Computed values

tetragonal ordered AlP0.8As0.2 in I-4m2 was studied in LDA (remark: doubtful), where its CBM effective mass equals 0.34 m_0.